Simulation summary

Calculations on ScRhPd2 (P4/mmm, No. 123) with DFT (r2SCAN) yield a colour CIELAB (L*) of 76, a colour CIELAB (a*) of 0.00, a colour CIELAB (b*) of -11 and a colour CIELAB (C*) of 11.

With DFT (r2SCAN), we obtain for MgTiPtGa (F-43m, No. 216) an energy of formation of -0.65 eV per atom.

Calculations on AgMnOS (P4/nmm, No. 129) with DFT (r2SCAN) yield a plasma frequency of 3.00 eV, a rms Fermi velocity of 4.53 ×10⁵ m/s, a resistivity times mean free path of 27.7 ×10⁻¹⁶ Ω m², a lowest plasma frequency of 0.06 eV, a highest plasma frequency of 3.67 eV and a resistivity times mean free path along best axis of 18.5 ×10⁻¹⁶ Ω m².

Calculations on Sc6CrSb2 (P-62m) with DFT (r2SCAN) yield a states at the Fermi level per eV per atom of its element (Sc 3d) of 0.34, a states at the Fermi level per eV per atom of its element (Cr 3d) of 0.11, a states at the Fermi level per eV per atom of its element (Sb 5s) of 0.003 and a states at the Fermi level per eV per atom of its element (Sb 5p) of 0.027.

Calculations on ZnGeTeO6 (P-31c, No. 163) with DFT (r2SCAN) yield a distance to the next valence band of 0.00 eV.

Calculations on Cs2RbIrO4 (I-4m2, No. 119) with DFT (r2SCAN) yield a distance to the next valence band of its spin of 0.01 eV.

With DFT (r2SCAN), we obtain for Y2SeF4 (R-3m, No. 166) a calculated band gap of 3.76 eV.

Calculations on Fr3Ag3Bi2 (R-3m, No. 166) with DFT (r2SCAN) yield a r2SCAN gap without the coupling of 1.29 eV.